{"formula": "4H-carborundum", "sg": "P6_3mc", "case": "vanadium-for-Si substitution neighboring a B-for-Si substitution, 4H polytype, charge -1, spin 1/2, on the hexagonal site of Si and the quasi-cubic site of Si, about C1 symmetry, nucleus: V with 4 C at 1.95 to 2.02 Å, part of the defect and with the most spin", "xc": "r2SCAN on HSE06 geometries", "remark": "not checked against measurements; the sign means little, as η is near 1", "⁵¹V nuclear quadrupole coupling constant (NQCC) [MHz]": -5.78}